Calculations on CrFeSi (space group F-43m, cubic) with TM yield an average volume per atom of 12.4 Å³ per atom.